First-principles data

According to r²SCAN, Cd2Zn3S2Se3 (R3m) has a m_e* of 0.13 m0.
According to BEEF-vdW, O₁₀Ta₃V (No. 1) (remark: doubtful) has a m_e* of 5.33 m0.
At the r²SCAN level, Ag2CaSnCl6 (R3) shows an atomic volume of 26.6 Å^3/atom.
According to PET-OMAD-S (machine-learned potential), Cd₂HgSe₄Zn (No. 115) has a G_Hill of 17.14 GPa, a Young's modulus E in the Hill approximation of 46.44 GPa, a C11 of 80.61 GPa, a C12 of 31.00 GPa, a C13 of 47.28 GPa and a C33 of 68.14 GPa.
At the HISS level, Mn₂N (No. 194) shows an electronic DOS in a window of about ±0.2 eV centered on the Fermi energy of 0.304 states/eV per atom, a G_Hill of 208.6 GPa, a Young's modulus E in the Hill approximation of 501.1 GPa, a C11 of 542.9 GPa, a C12 of 145.4 GPa and a C13 of 98.91 GPa.
At the r2SCAN+D3(BJ) level, FTi (No. 166) (at 6 GPa) shows a lowest ω_opt(Γ) (< 0 if imaginary) of 151.1 1/cm.
According to r2SCAN+D3(BJ), TeV₂ (No. 129) (on the lattice of Ta2Te) (remark: doubtful: a control may not isolate what it is meant to, or may not be quite as described) has a lowest ω_opt(Γ) (< 0 if imaginary) of -66.54 1/cm.
According to PET-OMat-S (machine-learned potential), Mg5Ni (P4/mmm) has a G_Hill of 23.39 GPa, a Young's modulus E in the Hill approximation of 59.30 GPa, a C11 of 76.13 GPa, a C12 of 21.90 GPa, a C13 of 35.15 GPa and a C33 of 49.45 GPa.
At the optPBE-vdW level, HgNa₂S₄Si (No. 121) shows an atomic volume of 25.0 Å^3/atom.
At the r²SCAN level, B₄HfTa (No. 191) shows a bulk modulus B_0 of 289 GPa.
At the PET-OMat-S (machine-learned potential) level, Sc3CoIn2 (P4/mmm) (-1.2% biaxial strain in the (110) plane) shows a lowest ω_opt(Γ) (< 0 if imaginary) of 73.17 1/cm.
According to r²SCAN, In₂Te (No. 63) (-1% biaxial strain in the (100) plane) has a unit-cell edge length a of 4.431 Å, a lattice parameter b of 13.01 Å, a c-axis lattice parameter of 6.311 Å, a D_calc of 6.522 g/cm3, a mean nearest-neighbour distance of 3.078 Å and a minimum first-shell distance around Te of 3.064 Å. Experimentally, unstrained In2Te (phase not stated) has a density of 6.47 g/cm³.
According to LDA, NiP₃Si₂ (No. 44) has an atomic volume of 16.6 Å^3/atom.
At the TM level, Au₂PtY (No. 123) shows an electronic DOS in a window of about ±0.2 eV centered on the Fermi energy of 0.660 states/eV per atom and an average band velocity magnitude at E_F of 4.706 10⁵ m/s.
At the r²SCAN level, Ga5N3P2 (R-3m) shows an E_form of 0.09 eV per atom.
According to r²SCAN, CoPSe (No. 31) has an atomic volume of 14.9 Å^3/atom.
According to TM, MoSe₃TeTi (No. 156) (remark: doubtful: it includes the strain energy of another functional's geometry) has an E_form of -0.79 eV per atom.
According to HSE06, Al₂Au₄ScTi (No. 123) has an E_form of -0.61 eV per atom.
At the GGA-PBEsol level, Ag₃KSe₄Zr (No. 215) (remark: without LO-TO splitting) shows a highest Γ-point phonon frequency of 289 1/cm.
At the HSE06 level, TiAg3Te4 (P-43m) shows an electronic DOS in a window of about ±0.2 eV centered on the Fermi energy of 0.679 states/eV per atom.
At the GGA-PBEsol level, KAuSe (Cmcm) shows a calculated energy band gap of 1.74 eV.
At the HISS+SOC level, Cu₄Te₄Ti (No. 121) shows a calculated energy band gap of 1.56 eV.
At the LDA (VWN) level, Au₂Co₂Mo (No. 164) shows an electronic DOS in a window of about ±0.2 eV centered on the Fermi energy of 1.141 states/eV per atom, a degree of spin polarisation around E_F of -31.33 % and a maximum local spin moment of 1.162 μB.
At the GGA-PBEsol level, BaSrCa2P2O (I4mm) (+1% uniaxial strain along [001], other dimensions held) shows a lowest ω_opt(Γ) (< 0 if imaginary) of 79.96 1/cm.
At the HSE06 level, MoCo3 (Pm-3m) (remark: doubtful) shows a net spin moment of 0.32 μB per atom.
According to LDA, CrN₂W (No. 25) has an electronic DOS in a window of about ±0.2 eV centered on the Fermi energy of 0.608 states/eV per atom and an average band velocity magnitude at E_F of 3.442 10⁵ m/s.
At the Stillinger-Weber (force field) level, Hg₂SSe₂TeZn₂ (No. 6) shows a bulk modulus B_0 of 65 GPa.
According to r2SCAN-L, TaNbN (P4/nmm) has an electronic DOS in a window of about ±0.2 eV centered on the Fermi energy of 0.575 states/eV per atom.
According to SevenNet-0 (machine-learned potential), Co₂LaRh (No. 166) has a lowest ω_opt(Γ) (< 0 if imaginary) of 62.74 1/cm.
At the r²SCAN level, LaMo₂N₆Y (No. 6) (-1.2% uniaxial strain along [001]) (remark: without LO-TO splitting) shows a highest Γ-point phonon frequency of 945 1/cm.
According to LDA, delafossite AgAlO₂ (No. 166) has a calculated minimum direct band gap of 2.731 eV.
At the HSE12s level, Ga₃In₂N₄Sb (No. 44) shows an atomic volume of 16.8 Å^3/atom.